When bcc Li (100)/cubic Ca₃SnO (100), coincidence cell 2 is calculated with r2SCAN+rVV10, the shortest interatomic distance across the interface is 1.90 angstrom and the interface dipole is 1.50 eV. When tetragonal MoSi₂ (101)/rhombohedral ZnTiO₃ (0001), coincidence cell 2 is calculated with r2SCAN+rVV10, the shortest interatomic distance across the interface is 1.77 angstrom and the interface dipole is 1.40 eV. We ran r2SCAN+rVV10 on fcc Pd (100)/rock-salt MgO (100) and found that its shortest interatomic distance across the interface is 2.29 angstrom and its interface dipole is 1.62 eV. When F-43m CuI(110) on Pn-3m Cu2O(110) is calculated with r2SCAN+rVV10, the shortest interatomic distance across the interface is 1.94 angstrom. We ran r2SCAN+rVV10 on tetragonal NbTe₄ (111)/hexagonal MoS₂ (0001) and found that its shortest interatomic distance across the interface is 3.32 angstrom and its interface dipole is -0.225 eV. When tetragonal ZnP₂ (001)/cubic Si (100) is calculated with r2SCAN+rVV10, the shortest interatomic distance across the interface is 2.26 angstrom and the interface dipole is -0.392 eV. When monoclinic HfTe₃ (001)/SiC (100) (F4̄3m) is calculated with r2SCAN+rVV10, the shortest interatomic distance across the interface is 2.03 angstrom. When α-Ga (001)/rhombohedral Bi₂GeTe₄ (0001) is calculated with r2SCAN+rVV10, the shortest interatomic distance across the interface is 2.88 angstrom and the interface dipole is -0.000517 eV. When tetragonal Ba₂OTe (001)/cubic Cu₃TaSe₄ (100) is calculated with r2SCAN+rVV10, the shortest interatomic distance across the interface is 2.49 angstrom. When Pm-3m SrTl(100) on R-3m ScAlCO(11-20) is calculated with r2SCAN+rVV10, the shortest interatomic distance across the interface is 2.39 angstrom and the interface dipole is 0.610 eV. We ran r2SCAN+rVV10 on cubic MgAg (100)/orthorhombic Sr₃As₄ (110) and found that its shortest interatomic distance across the interface is 2.63 angstrom and its interface dipole is 1.60 eV. When cubic LaTe (100)/orthorhombic SrCO₃ (101) is calculated with r2SCAN+rVV10, the shortest interatomic distance across the interface is 2.58 angstrom and the interface dipole is 1.39 eV.